Calculated properties

Al2 La1 O6 Sc1 (space group R32)
functional: GGA-PBE
mean electron effective mass: 2.15 m_e

Ge1 Hf1 O4 (space group P-6m2)
functional: r²SCAN
mean electron effective mass: 0.68 m_e